First-principles data

amorphous InGaZnO4 of low density (4.75 g/cm³), O atom (bonded to 2 In, 1 Ga and 1 Zn at 1.90 to 2.30 Å), defect-free, quenched sample 2 by DFT (r2SCAN) (remark: such values missed their lab check; a learned potential made the glass) => quadrupole coupling C_Q of ¹⁷O -1.05 MHz, field-gradient asymmetry η 0.36